* CdSn5O6 (space group Pm, monoclinic), 2D slab, 1L: PBE+D3(BJ) cleavage energy 0.58 J/m²
* o-silicon phosphide, 2D slab, 2 monolayers: MACE-MPA-0+D3(BJ) (machine-learned potential) cleavage energy 0.49 J/m²
* HfSTe (space group P3m1, trigonal), 2D slab, 1L: PBE+D3(BJ) cleavage energy 0.43 J/m²
* 1T-platinum diselenide (space group P-3m1, trigonal), 2D slab, 2 monolayers: PBE+D3(BJ) cleavage energy 0.72 J/m²